cubic Zr$_{3}$Cd (space group Pm$\bar{3}$m, No. 221); DFT (r2SCAN) (remark: doubtful: it includes the strain energy of another functional's geometry); heat of formation: -0.09 eV/atom
tetragonal LaPt$_{2}$Ge$_{2}$ (space group I4/mmm, No. 139), at 8 GPa; PET-OMat-S (machine-learned potential); cell volume per atom: 18.7 Å³/atom